Computed values

| Crystal | Space group | System | Theory | Calculated band-gap energy [eV] |
|---|---|---|---|---|
| rhombohedral AgInSSe | R-3m, no. 166 | on the lattice of YAgSSe | HSE06 | 0.00 |
| rhombohedral MnO6Sn2Zn | R3, no. 146 | - | HISS | 3.29 |